DFT results

Formula	Space group	Case	Method	Result
Cu2ZnSnS4	I-4	+3.6% biaxial strain in the (001) plane, other dimensions held	PET-OMAD-S (machine-learned potential)	lowest optical phonon at the zone centre (negative if imaginary) 76.81 cm⁻¹
Sn2Pb3S5	R-3m, No. 166	-	PBEsol	formation energy -0.5 eV/atom
Al4NP3	P-4m2, No. 115	-	r2SCAN	formation energy -0.8 eV/atom
PbSr3S4	Pm-3m, No. 221	-	PBEsol	formation energy -1.8 eV/atom